Computed values

Calculations on a thin film exposing the (11-20) face of KO3Br (thickness of about 12 Å, with substitution of the outermost O by S) with PBEsol yield a mean NN distance of 1.946 Å, a geometric thickness (center to center of the outermost atoms) of 12.28 Å and a distance from a substituted site to the nearest host atom in the film of 2.125 Å.
Calculations on S substituting for Se (site 1 of 5) in Cd8Se5Te3 (space group Cm) (1 in 10) with PBEsol yield an a of 29.72 Å, a unit-cell edge length b of 4.400 Å, a c of 7.615 Å, an average bond length at the dopant site (4 nearest neighbors) of 2.568 Å and a volumetric strain based on volume per atom of -0.775 %.
With rigid-ion Morse (force field), we obtain for the (010) face of Mg2ZnO3 (space group C2/m) (9.1 Å slab) a specific surface energy of 1.99 J m⁻².
Calculations on the (11-20) face of Hg4ZnSe5 (space group R3m) (8.5 Å slab) with PBEsol yield a calculated smallest direct gap of 0.695 eV.
With PBE, we obtain for Ta3Pb3Se4S2 (space group P321) a volume of 24.1 A^3/atom.
With PBE, we obtain for the (010) face of orthorhombic platinum silicide (space group Pnma) (9.0 Å slab) (remark: doubtful: it includes the strain energy of another functional's geometry) a specific surface energy of 1.43 J m⁻².
With PBE, we obtain for a (110) film of In (about 15 Å thick, with Sb for the outermost In) a mean NN distance of 3.331 Å, a geometric thickness (center to center of the outermost atoms) of 12.32 Å and a distance from a substituted site to the nearest host atom in the film of 3.316 Å.
Calculations on a thin film exposing the (100) face of iridium dioxide (IrO2) (around 9 Å in thickness) with PBE yield an a of 3.182 Å, a unit-cell edge length b of 4.527 Å, a mean NN distance of 1.963 Å and a geometric thickness (center to center of the outermost atoms) of 8.772 Å.
Calculations on the (100) face of MoCoNiCu (space group I-4m2) (5.4 Å slab) with AM05 yield an E_vac − E_F of 4.26 eV.
With r2SCAN+rVV10, we obtain for a sheet of Mg3ICl5 (space group P31m) (1 layer) a cleavage energy of 0.15 J m⁻².
With r2SCAN, we obtain for the (001) face of γ′-Cu3Al (9.1 Å slab) (remark: doubtful: it includes the strain energy of another functional's geometry) a specific surface energy of 1.46 J m⁻².
Calculations on the (001) face of rutile-type tungsten dioxide (4.1 Å slab) with PBEsol yield a N(E) within ~0.2 eV of E_F of 0.287 states/eV per atom.